Relaxed structures from a DFT study of Ge on Ga's site at the threading edge (a-type) dislocation in GaN (P63mc)

They can include metastable forms and reference structures, such as a clean host or a free molecule. Learned potentials proposed many of the starting structures, and made any amorphous part.

The defect in the dipole's cell (Ga339GeN340, charge -1), relaxed in r2SCAN:
680
Lattice="27.1075 0 -0.0001 1.6682 27.6389 -0.0003 0 0 10.3674" pbc="T T T"
Ga 19.427 0.163 0.001
Ga 22.776 0.167 -0.001
Ga 16.047 0.33 0.003
Ga 26.194 0.346 0.001
Ga 2.503 0.541 0.002
Ga 12.648 0.546 0.002
Ga 5.902 0.702 0.002
Ga 9.263 0.708 0.002
Ga 17.809 2.945 0
Ga 21.118 2.886 -0.001
Ga 0.704 3.085 0
Ga 14.455 3.106 0
Ga 4.126 3.287 0.001
Ga 11.047 3.319 0
Ga 7.59 3.471 0.002
Ga 21.159 8.387 0
Ga 24.29 8.406 0
Ga 18.039 8.452 -0.001
Ga 27.401 8.514 0.001
Ga 14.958 8.591 -0.001
Ga 3.333 8.719 0.001
Ga 22.709 11.167 0
Ga 25.768 11.245 0.001
Ga 1.673 11.44 0
Ga 27.226 14.163 -0.001
Ga 3.088 14.438 0
Ga 25.679 16.847 0.004
Ga 1.541 17.151 0.002
Ga 4.574 17.333 0.002
Ga 7.65 17.408 0.001
Ga 10.732 17.379 0
Ga 21.274 19.824 0.019
Ga 2.956 20.047 0
Ga 12.328 20.116 0
Ga 6.071 20.151 0.001
Ga 9.205 20.174 0.001
Ga 20.632 22.188 0.032
Ga 24.984 22.471 0.006
Ga 17.288 22.645 -0.001
Ga 28.246 22.704 0
Ga 4.375 22.843 0
Ga 7.609 22.913 0
Ga 10.835 22.902 0
Ga 22.737 24.986 0.004
Ga 19.312 25.153 0.009
Ga 26.259 25.24 -0.001
Ga 2.569 25.449 0
Ga 15.897 25.421 0
Ga 5.926 25.592 0
Ga 9.24 25.642 0.001
Ga 12.549 25.583 0
N 24.128 19.518 1.818
N 21.16 8.389 1.949
N 24.293 8.409 1.949
N 18.037 8.459 1.949
N 27.406 8.522 1.948
N 14.95 8.607 1.947
N 3.338 8.738 1.941
N 11.937 8.82 1.936
N 6.166 9.147 1.895
N 9.122 9.204 1.887
N 19.65 11.213 1.94
N 22.711 11.171 1.94
N 25.765 11.251 1.941
N 16.623 11.364 1.942
N 1.662 11.459 1.941
N 13.631 11.565 1.939
N 4.593 11.775 1.927
N 10.696 11.838 1.923
N 7.638 11.928 1.92
N 21.194 13.954 1.928
N 24.227 13.969 1.929
N 18.197 14.12 1.935
N 27.212 14.182 1.937
N 15.213 14.326 1.938
N 3.067 14.461 1.937
N 12.235 14.539 1.935
N 6.104 14.629 1.934
N 9.186 14.653 1.934
N 22.724 16.644 1.896
N 19.759 16.858 1.926
N 25.679 16.877 1.929
N 16.785 17.087 1.934
N 1.528 17.174 1.941
N 4.564 17.348 1.941
N 13.784 17.272 1.938
N 7.646 17.418 1.941
N 10.733 17.391 1.94
N 21.403 19.611 1.947
N 18.438 19.833 1.919
N 27.017 19.878 1.932
N 15.409 19.999 1.938
N 2.96 20.055 1.941
N 12.325 20.122 1.945
N 6.07 20.154 1.946
N 9.203 20.176 1.947
N 20.519 22.474 1.937
N 22.783 0.148 1.969
N 19.434 0.156 1.971
N 16.03 0.332 1.967
N 26.193 0.309 1.964
N 2.501 0.505 1.965
N 12.64 0.523 1.967
N 5.899 0.68 1.97
N 9.257 0.691 1.971
N 17.81 2.932 1.965
N 21.121 2.874 1.963
N 24.437 2.911 1.964
N 0.705 3.053 1.964
N 14.446 3.091 1.965
N 4.124 3.253 1.969
N 11.042 3.291 1.97
N 7.587 3.463 1.983
N 19.514 5.635 1.959
N 22.762 5.618 1.959
N 16.251 5.729 1.961
N 26.034 5.682 1.96
N 2.253 5.836 1.964
N 12.937 5.899 1.964
N 5.671 6.108 1.976
N 9.522 6.174 1.975
N 24.884 22.431 1.954
N 17.286 22.641 1.957
N 28.21 22.677 1.955
N 4.365 22.828 1.954
N 14.052 22.803 1.954
N 7.604 22.903 1.955
N 10.83 22.894 1.955
N 22.77 24.986 1.98
N 19.262 25.221 1.969
N 26.257 25.195 1.964
N 2.566 25.411 1.96
N 15.879 25.405 1.962
N 5.922 25.569 1.961
N 9.235 25.625 1.963
N 12.541 25.566 1.962
Ga 22.671 18.428 2.527
Ga 19.867 18.73 2.537
Ga 18.918 21.647 2.535
Ga 19.455 2.006 2.593
Ga 22.778 2.001 2.592
Ga 26.151 2.146 2.593
Ga 16.093 2.161 2.594
Ga 2.452 2.34 2.597
Ga 12.706 2.358 2.597
Ga 5.886 2.534 2.6
Ga 9.29 2.546 2.6
Ga 21.132 4.717 2.593
Ga 17.861 4.775 2.593
Ga 24.408 4.753 2.593
Ga 0.623 4.886 2.594
Ga 14.552 4.923 2.593
Ga 4.016 5.083 2.6
Ga 11.168 5.126 2.598
Ga 7.577 5.321 2.638
Ga 19.576 7.476 2.594
Ga 22.732 7.458 2.594
Ga 25.887 7.519 2.595
Ga 16.441 7.568 2.594
Ga 1.904 7.657 2.597
Ga 13.35 7.72 2.595
Ga 4.937 7.869 2.598
Ga 10.35 7.927 2.594
Ga 21.168 10.226 2.592
Ga 24.259 10.243 2.594
Ga 18.093 10.299 2.592
Ga 27.329 10.357 2.595
Ga 15.061 10.452 2.592
Ga 3.233 10.575 2.592
Ga 12.068 10.659 2.589
Ga 6.153 10.941 2.591
Ga 9.151 10.985 2.588
Ga 19.651 13.044 2.587
Ga 22.71 12.996 2.588
Ga 25.771 13.076 2.591
Ga 16.647 13.209 2.587
Ga 1.666 13.296 2.591
Ga 13.66 13.411 2.588
Ga 4.629 13.587 2.593
Ga 10.686 13.647 2.591
Ga 7.653 13.725 2.592
Ga 21.181 15.769 2.578
Ga 24.245 15.775 2.586
Ga 18.211 15.967 2.576
Ga 27.238 16.009 2.593
Ga 15.234 16.175 2.585
Ga 3.095 16.288 2.593
Ga 6.124 16.446 2.593
Ga 12.233 16.367 2.59
Ga 9.187 16.47 2.592
Ga 25.663 18.691 2.576
Ga 16.887 18.94 2.577
Ga 1.489 19.009 2.593
Ga 13.842 19.109 2.587
Ga 4.541 19.176 2.592
Ga 7.645 19.246 2.592
Ga 10.755 19.221 2.591
Ga 23.497 21.181 2.613
Ga 26.648 21.682 2.588
Ga 15.638 21.827 2.576
Ga 2.779 21.879 2.587
Ga 6.006 21.984 2.589
Ga 9.219 22.008 2.59
Ga 12.425 21.953 2.587
Ga 20.916 24.172 2.567
Ga 24.564 24.259 2.586
Ga 17.528 24.454 2.577
Ga 28.021 24.499 2.587
Ga 14.178 24.633 2.586
Ga 4.281 24.659 2.589
Ga 7.592 24.739 2.59
Ga 10.878 24.73 2.59
Ga 22.763 26.864 2.588
Ga 19.356 27.033 2.586
Ga 26.187 27.036 2.589
Ga 2.502 27.242 2.592
Ga 15.965 27.232 2.592
Ga 5.9 27.409 2.593
Ga 12.588 27.406 2.593
Ga 9.249 27.469 2.593
Ga 7.661 8.439 2.718
N 22.738 18.39 4.45
N 19.58 7.474 4.541
N 22.732 7.459 4.542
N 25.883 7.52 4.54
N 16.45 7.561 4.539
N 1.89 7.651 4.536
N 13.372 7.706 4.534
N 4.908 7.848 4.527
N 10.39 7.899 4.521
N 7.668 8.151 4.513
N 21.169 10.213 4.535
N 24.265 10.232 4.535
N 18.088 10.281 4.534
N 27.338 10.342 4.535
N 15.054 10.428 4.534
N 3.246 10.557 4.531
N 12.061 10.637 4.528
N 6.171 10.897 4.51
N 9.139 10.945 4.504
N 19.643 13.018 4.526
N 22.717 12.978 4.527
N 25.789 13.058 4.529
N 16.627 13.176 4.529
N 1.686 13.275 4.531
N 13.642 13.384 4.53
N 4.648 13.562 4.525
N 10.671 13.622 4.522
N 7.654 13.703 4.52
N 21.184 15.736 4.513
N 24.266 15.755 4.517
N 18.177 15.914 4.516
N 27.25 15.993 4.529
N 15.213 16.144 4.529
N 3.108 16.267 4.531
N 12.217 16.345 4.53
N 6.129 16.43 4.53
N 9.181 16.454 4.53
N 19.771 18.616 4.477
N 25.648 18.687 4.497
N 16.862 18.905 4.524
N 1.486 18.991 4.535
N 13.829 19.09 4.534
N 4.542 19.165 4.537
N 7.642 19.237 4.537
N 10.748 19.21 4.537
N 23.509 21.269 4.489
N 18.861 21.612 4.521
N 26.659 21.689 4.544
N 15.63 21.821 4.54
N 2.781 21.882 4.545
N 6.005 21.988 4.546
N 9.216 22.011 4.546
N 12.422 21.954 4.545
N 19.454 2.036 4.559
N 22.784 2.03 4.557
N 16.093 2.193 4.557
N 26.156 2.181 4.555
N 2.455 2.375 4.559
N 12.704 2.39 4.561
N 5.888 2.558 4.569
N 9.286 2.569 4.57
N 21.134 4.733 4.551
N 17.864 4.792 4.552
N 24.41 4.773 4.551
N 0.62 4.911 4.552
N 14.559 4.943 4.553
N 4.013 5.113 4.562
N 11.172 5.151 4.562
N 7.581 5.333 4.595
N 20.959 24.265 4.553
N 24.585 24.302 4.556
N 17.526 24.487 4.553
N 28.024 24.527 4.552
N 4.281 24.68 4.552
N 10.875 24.745 4.552
N 14.174 24.653 4.552
N 7.591 24.755 4.552
N 22.771 26.903 4.566
N 19.361 27.078 4.558
N 26.196 27.078 4.556
N 2.507 27.278 4.555
N 15.961 27.267 4.558
N 5.903 27.436 4.558
N 12.583 27.432 4.559
N 9.248 27.491 4.559
Ga 24.062 19.564 5.126
Ga 24.869 22.449 5.124
Ga 19.429 0.179 5.186
Ga 22.78 0.173 5.183
Ga 26.193 0.345 5.183
Ga 16.035 0.352 5.19
Ga 2.502 0.539 5.185
Ga 12.646 0.546 5.186
Ga 5.902 0.701 5.186
Ga 9.263 0.707 5.186
Ga 21.119 2.89 5.183
Ga 24.436 2.934 5.183
Ga 17.808 2.951 5.184
Ga 0.704 3.084 5.183
Ga 14.451 3.113 5.184
Ga 4.126 3.286 5.184
Ga 11.046 3.319 5.184
Ga 7.59 3.471 5.186
Ga 19.514 5.641 5.182
Ga 22.76 5.626 5.182
Ga 16.257 5.735 5.179
Ga 26.029 5.693 5.181
Ga 2.247 5.849 5.177
Ga 12.947 5.907 5.175
Ga 5.676 6.13 5.173
Ga 9.523 6.204 5.171
Ga 18.038 8.45 5.183
Ga 21.159 8.385 5.184
Ga 24.291 8.403 5.184
Ga 27.403 8.511 5.185
Ga 14.957 8.591 5.183
Ga 3.333 8.719 5.185
Ga 11.95 8.798 5.181
Ga 6.204 9.092 5.165
Ga 9.1 9.149 5.159
Ga 19.644 11.2 5.183
Ga 22.71 11.16 5.184
Ga 25.772 11.237 5.186
Ga 16.615 11.344 5.182
Ga 1.673 11.44 5.183
Ga 13.626 11.544 5.18
Ga 4.617 11.747 5.179
Ga 10.683 11.812 5.177
Ga 7.644 11.904 5.176
Ga 21.186 13.938 5.181
Ga 24.232 13.953 5.185
Ga 18.18 14.094 5.179
Ga 27.226 14.164 5.182
Ga 15.202 14.305 5.179
Ga 3.088 14.439 5.183
Ga 12.223 14.52 5.181
Ga 6.116 14.613 5.182
Ga 9.184 14.638 5.181
Ga 22.721 16.638 5.183
Ga 19.725 16.803 5.176
Ga 25.678 16.875 5.172
Ga 16.777 17.068 5.176
Ga 1.54 17.154 5.182
Ga 4.573 17.335 5.185
Ga 13.779 17.256 5.182
Ga 7.65 17.409 5.184
Ga 10.732 17.38 5.184
Ga 18.45 19.801 5.183
Ga 26.994 19.867 5.176
Ga 2.954 20.05 5.185
Ga 15.42 19.986 5.182
Ga 12.332 20.115 5.184
Ga 6.071 20.152 5.185
Ga 9.206 20.174 5.185
Ga 17.301 22.645 5.18
Ga 28.206 22.693 5.17
Ga 4.365 22.842 5.181
Ga 14.071 22.808 5.182
Ga 7.608 22.913 5.183
Ga 10.84 22.901 5.183
Ga 22.757 25.017 5.194
Ga 19.27 25.247 5.202
Ga 26.251 25.236 5.182
Ga 2.563 25.443 5.183
Ga 15.893 25.422 5.185
Ga 5.924 25.591 5.184
Ga 9.241 25.641 5.184
Ga 12.55 25.581 5.184
Ga 21.315 19.273 5.279
Ga 20.38 22.565 5.279
N 24.116 19.516 7.046
N 26.196 0.313 7.148
N 2.502 0.507 7.148
N 17.81 2.931 7.149
N 21.121 2.874 7.147
N 24.437 2.911 7.148
N 0.706 3.055 7.148
N 14.448 3.089 7.15
N 19.514 5.635 7.143
N 22.762 5.618 7.142
N 16.252 5.728 7.145
N 26.033 5.682 7.144
N 2.253 5.837 7.148
N 12.937 5.899 7.148
N 21.16 8.39 7.133
N 24.293 8.409 7.133
N 18.037 8.459 7.133
N 27.406 8.523 7.132
N 14.949 8.606 7.131
N 3.338 8.739 7.125
N 11.936 8.82 7.12
N 6.166 9.147 7.079
N 9.122 9.203 7.071
N 19.651 11.213 7.124
N 22.711 11.174 7.124
N 25.764 11.254 7.126
N 16.622 11.362 7.125
N 1.661 11.46 7.124
N 13.63 11.564 7.122
N 4.593 11.774 7.111
N 10.696 11.838 7.107
N 7.638 11.928 7.104
N 21.194 13.958 7.112
N 24.223 13.978 7.116
N 18.193 14.115 7.118
N 27.211 14.182 7.12
N 15.211 14.324 7.121
N 3.066 14.461 7.121
N 12.234 14.539 7.118
N 6.104 14.629 7.118
N 9.185 14.653 7.117
N 22.716 16.681 7.105
N 19.741 16.845 7.105
N 25.679 16.882 7.11
N 16.779 17.081 7.116
N 1.529 17.172 7.123
N 4.564 17.347 7.124
N 13.782 17.272 7.122
N 7.646 17.418 7.125
N 10.732 17.391 7.124
N 21.324 19.552 7.076
N 18.418 19.821 7.107
N 27.016 19.877 7.122
N 15.4 20 7.121
N 2.962 20.056 7.127
N 12.321 20.122 7.128
N 6.071 20.154 7.129
N 9.202 20.176 7.13
N 20.474 22.465 7.102
N 24.957 22.47 7.096
N 17.277 22.639 7.123
N 28.236 22.687 7.126
N 4.373 22.831 7.135
N 14.051 22.804 7.134
N 7.606 22.904 7.137
N 10.83 22.895 7.137
N 26.269 25.206 7.148
N 2.571 25.416 7.143
N 15.879 25.404 7.145
N 5.924 25.57 7.145
N 9.235 25.626 7.146
N 12.541 25.567 7.145
N 22.783 0.147 7.153
N 19.434 0.152 7.155
N 16.034 0.327 7.153
N 12.64 0.522 7.15
N 5.899 0.681 7.154
N 9.257 0.691 7.155
N 4.125 3.254 7.152
N 11.042 3.291 7.154
N 7.587 3.463 7.167
N 5.671 6.108 7.16
N 9.522 6.174 7.159
N 22.781 24.977 7.166
N 19.268 25.213 7.161
Ga 25.656 18.69 7.749
Ga 19.455 2.003 7.778
Ga 22.778 2 7.776
Ga 26.152 2.149 7.777
Ga 16.095 2.158 7.781
Ga 2.453 2.341 7.78
Ga 12.706 2.357 7.781
Ga 5.887 2.534 7.784
Ga 9.29 2.546 7.784
Ga 21.132 4.716 7.777
Ga 17.861 4.773 7.777
Ga 24.408 4.753 7.777
Ga 0.623 4.887 7.778
Ga 14.553 4.922 7.777
Ga 4.016 5.084 7.784
Ga 11.169 5.126 7.782
Ga 7.578 5.322 7.821
Ga 19.577 7.476 7.778
Ga 22.732 7.458 7.778
Ga 25.887 7.52 7.779
Ga 16.442 7.567 7.778
Ga 1.904 7.658 7.781
Ga 13.35 7.719 7.779
Ga 4.936 7.87 7.782
Ga 10.35 7.927 7.777
Ga 21.168 10.226 7.777
Ga 24.258 10.244 7.778
Ga 18.093 10.299 7.777
Ga 27.328 10.359 7.779
Ga 15.06 10.45 7.776
Ga 3.233 10.576 7.776
Ga 12.068 10.658 7.772
Ga 6.153 10.941 7.775
Ga 9.15 10.985 7.772
Ga 19.652 13.045 7.773
Ga 22.709 12.999 7.774
Ga 25.768 13.081 7.776
Ga 16.644 13.206 7.773
Ga 1.665 13.296 7.774
Ga 13.659 13.409 7.772
Ga 4.629 13.587 7.776
Ga 10.685 13.647 7.775
Ga 7.652 13.725 7.776
Ga 21.178 15.776 7.764
Ga 24.239 15.789 7.771
Ga 18.2 15.956 7.772
Ga 27.236 16.009 7.769
Ga 15.229 16.171 7.77
Ga 3.095 16.287 7.776
Ga 6.124 16.446 7.777
Ga 12.231 16.366 7.775
Ga 9.187 16.47 7.776
Ga 22.672 18.484 7.758
Ga 19.814 18.701 7.785
Ga 16.865 18.93 7.767
Ga 1.492 19.006 7.771
Ga 13.835 19.108 7.773
Ga 4.543 19.175 7.775
Ga 7.645 19.245 7.776
Ga 10.753 19.22 7.775
Ga 23.78 21.183 7.826
Ga 18.87 21.624 7.773
Ga 26.706 21.696 7.765
Ga 15.631 21.827 7.768
Ga 2.795 21.882 7.769
Ga 6.011 21.985 7.772
Ga 9.22 22.008 7.773
Ga 12.423 21.954 7.771
Ga 20.934 24.156 7.804
Ga 24.589 24.273 7.772
Ga 17.523 24.449 7.771
Ga 28.031 24.506 7.77
Ga 14.176 24.632 7.772
Ga 4.284 24.661 7.772
Ga 7.593 24.739 7.774
Ga 10.878 24.73 7.774
Ga 22.764 26.861 7.777
Ga 19.359 27.026 7.788
Ga 26.192 27.044 7.773
Ga 2.505 27.245 7.775
Ga 15.965 27.23 7.778
Ga 5.901 27.41 7.776
Ga 12.588 27.406 7.777
Ga 9.249 27.47 7.777
Ga 7.661 8.439 7.902
N 19.454 2.026 9.743
N 22.783 2.026 9.742
N 16.098 2.18 9.743
N 26.156 2.182 9.739
N 2.455 2.377 9.743
N 12.705 2.39 9.745
N 21.134 4.73 9.735
N 17.864 4.788 9.736
N 24.409 4.772 9.735
N 0.62 4.912 9.736
N 14.561 4.939 9.737
N 4.013 5.114 9.746
N 11.173 5.151 9.746
N 19.58 7.474 9.725
N 22.732 7.46 9.726
N 25.882 7.521 9.724
N 16.452 7.561 9.723
N 1.888 7.653 9.72
N 13.373 7.704 9.717
N 4.908 7.848 9.71
N 10.39 7.898 9.705
N 7.668 8.151 9.697
N 21.169 10.216 9.719
N 24.263 10.236 9.719
N 18.09 10.284 9.718
N 27.335 10.347 9.719
N 15.056 10.429 9.718
N 3.245 10.557 9.715
N 12.061 10.636 9.712
N 6.171 10.897 9.693
N 9.139 10.945 9.688
N 19.648 13.027 9.71
N 22.714 12.987 9.711
N 25.779 13.071 9.714
N 16.633 13.18 9.714
N 1.685 13.276 9.715
N 13.643 13.382 9.714
N 4.647 13.562 9.708
N 10.671 13.622 9.706
N 7.655 13.702 9.703
N 21.184 15.761 9.692
N 24.24 15.788 9.7
N 18.195 15.927 9.709
N 27.249 15.996 9.708
N 15.214 16.14 9.713
N 3.108 16.266 9.715
N 12.217 16.344 9.714
N 6.129 16.429 9.714
N 9.181 16.453 9.713
N 22.694 18.519 9.698
N 19.818 18.653 9.703
N 25.627 18.689 9.712
N 16.844 18.892 9.708
N 1.482 18.985 9.715
N 13.822 19.088 9.718
N 4.541 19.162 9.72
N 7.641 19.236 9.721
N 10.745 19.209 9.721
N 23.803 21.188 9.674
N 18.741 21.618 9.706
N 26.728 21.701 9.727
N 15.594 21.825 9.727
N 2.802 21.882 9.728
N 6.01 21.987 9.729
N 9.214 22.011 9.729
N 12.409 21.954 9.728
N 24.602 24.282 9.743
N 17.518 24.487 9.737
N 28.035 24.532 9.736
N 4.284 24.681 9.736
N 10.874 24.746 9.736
N 14.17 24.655 9.736
N 7.592 24.755 9.736
N 26.198 27.079 9.739
N 2.509 27.282 9.738
N 15.961 27.267 9.741
N 5.903 27.438 9.742
N 12.583 27.434 9.743
N 9.248 27.493 9.743
N 5.888 2.559 9.753
N 9.287 2.57 9.753
N 7.581 5.333 9.779
N 20.983 24.167 9.757
N 22.773 26.887 9.751
N 19.371 27.036 9.751
Ga 6.204 9.092 10.349
Ga 9.1 9.149 10.343
Ge 24.078 19.523 10.331
Ga 18.435 19.809 10.343
Ga 24.435 2.932 10.366
Ga 19.515 5.64 10.365
Ga 22.759 5.626 10.366
Ga 16.258 5.734 10.363
Ga 26.028 5.694 10.364
Ga 2.246 5.85 10.361
Ga 12.949 5.905 10.358
Ga 5.676 6.131 10.357
Ga 9.523 6.204 10.354
Ga 11.951 8.797 10.365
Ga 19.646 11.206 10.366
Ga 16.617 11.347 10.365
Ga 13.626 11.543 10.364
Ga 4.617 11.746 10.363
Ga 10.683 11.811 10.361
Ga 7.644 11.904 10.36
Ga 21.188 13.96 10.362
Ga 24.22 13.975 10.366
Ga 18.187 14.108 10.363
Ga 15.203 14.304 10.363
Ga 12.224 14.519 10.365
Ga 6.116 14.612 10.366
Ga 9.185 14.638 10.365
Ga 22.688 16.708 10.352
Ga 19.749 16.868 10.36
Ga 16.781 17.064 10.36
Ga 13.781 17.255 10.365
Ga 27.018 19.881 10.365
Ga 15.415 19.99 10.363
Ga 14.056 22.81 10.366
